At the DFT (PBEsol) level, the (010) surface of Ga5NPAs3 (space group #8) (5.7 Å film) shows an E_vac − E_CBM of 4.71 eV.
At the DFT-LDA level, a two-dimensional structure of Ga2S3 (space group #36) (2 layers) shows an ionization energy of 6.77 eV.